tetragonal TaZr2Ge2 [P4/mbm] / MS2 (remark: doubtful: it includes the strain energy of another functional's geometry) / formation energy from the elements: -0.82 eV/atom